compound & space group & system & method & result \\
\hline
Ag$_{2}$CdS$_{2}$Se$_{2}$Si & C2 & +0.8% biaxial strain in the (001) plane & r2SCAN & calculated smallest direct gap 1.212 eV \\
V2MoS2Se4 & P3m1 & - & r2SCAN & largest spin moment on one atom 1.102 μB \\
RbCsO6 & Cmmm & - & r2SCAN & volume 19.7 Å³ per atom \\
B$_{6}$NP$_{5}$ & Pmm2 & +3% biaxial strain in the (001) plane, other dimensions held & HSE06 & onset of strong absorption (10 per μm) 4.362 eV; reflectance at 589 nm 23.47 %; refractive index at 589 nm 2.879; extinction coefficient at 589 nm 0.014; refractive index at 193 nm 4.250; extinction coefficient at 193 nm 1.644 \\